First-principles data

Si: the Si(001) surface with 2 Ge and 3 H added, structure 1edea0; PBEsol; E_rel (start = 0) 0.70 eV